Calculated properties

[r2SCAN+rVV10] polar o-Hf0.5Zr0.5O2 co-doped on the cation sublattice with Ga (6.25%) and P (6.25%), σ = 0, single SQS configuration, Hf14Zr14Ga2P2O64: effective coordination number of P = 4.0, average bond distance of P to its bonded neighbors = 1.561 angstrom, effective coordination number of O = 2.9, average bond distance of O to its bonded neighbors = 2.038 angstrom